First-principles data

Crystal	System	Theory	Remark	Result
acetone adsorbed on Ru(0001), with a quarter layer of O in hcp hollows (2×2)	adsorbed without dissociation, 0.99/nm²	vdW-DF2	not checked against measurements	adsorption energy (negative if bound) -0.87 eV
intralayer S interstitial in free-standing monolayer 1T-ZrS2	-	HSE06	a further charge may be stable	only stable charge 0.00 e